First-principles data

According to r²SCAN, CaSc3O2N2 [R-3m] has an E_form of -2.74 eV/atom. According to linear response in r²SCAN, B4CoLi [Cmmm, orthorhombic] (spin-orbit: if heavy) has a λ of 0.43. According to r²SCAN, kotulskite (palladium monotelluride) has an E_form of -0.35 eV/atom. When it is measured, the formation enthalpy is -37.7 kJ/mol (kotulskite, 298.15 K). At the r²SCAN level, Nb3O6Th (11-20) [P6_322, hexagonal] shows a surface energy γ of 1.42 J/m2. At the HSE06+D3 level, CuHgITe [Pmma, orthorhombic] (remark: without LO-TO splitting) shows a highest optical phonon frequency at Γ of 202 cm^-1. According to anisotropic Eliashberg theory in r²SCAN, P2Ru3STi3 [P-6, hexagonal] (spin-orbit: if heavy) has an anisotropic Eliashberg Tc with the r2SCAN functional (incl. SOC correction, if any) of 3.4 K. According to r²SCAN, RhRuTi2 [Fm-3m, cubic] (spin-orbit: if heavy) has an ω_log (r2SCAN, with any SOC correction) of 15.4 meV, a clean-limit London penetration depth (r2SCAN, with any spin-orbit correction) of 57 nm, a coherence length ξ of the defect-free superconductor from r2SCAN, with any correction for spin-orbit interaction of 52 nm, a r2SCAN pairing gap variation over the Fermi surface, with spin-orbit correction if any of 52 % and a product λ⟨ω²⟩ of EPC constant and mean square phonon frequency in r2SCAN, with any SOC correction of 245 meV². According to r²SCAN+U, Al7Be4CrO16 [Pm, monoclinic] has a maximum on-site magnetic moment of 2.43 Bohr magnetons, a saturation magnetisation μ_0M_s of 0.00 T and an energy gain of the FM state over the most stable alternative spin configuration of -1 meV per magnetic atom. At the r²SCAN level, GdO6ScW [Pna2_1, orthorhombic] shows a bulk modulus B of 164 GPa. According to r²SCAN with the coupling to phonons, MoTc2Si [P4/mmm] (spin-orbit: if heavy) has a Sommerfeld constant from r2SCAN with any spin-orbit coupling correction included of 5.68 mJ/(mol K²). According to r²SCAN, CuPtTe2 [P-3m1, trigonal] has a theoretical band gap Eg of 0.00 eV. At the r²SCANh level, BaTaO2N (barium tantalum oxynitride) [Pmc2_1, orthorhombic] (remark: without LO-TO splitting) shows a highest optical phonon frequency at Γ of 969 cm^-1.